First-principles data

formula & space group & measured & theory & result \\
\hline
HfZr2MoN4 & P2/m & - & HSE06 hybrid DFT & cell volume per atom 11 Å^3/atom \\
SrCO3 & Imm2 & SrCO3 (strontianite, Pnma): formation enthalpy = -1218 kJ/mol, or -2.525 eV/atom (298 K) & RPA@r²SCAN & formation enthalpy -2.4 eV atom⁻¹ \\